{"compound": "Zn2In2O5", "space_group": "R3m, No. 160", "system": "N_O (site 5 of 5), site fraction 1/20", "method": "PBEsol", "calculated widest gap near the Fermi level [eV]": 0.271, "calculated gap between filled and empty levels [eV]": 0.000, "experimental value": "Zn2In2O5 (phase not stated): band gap 2.9 eV (3.6e+20 carriers per cm³)"}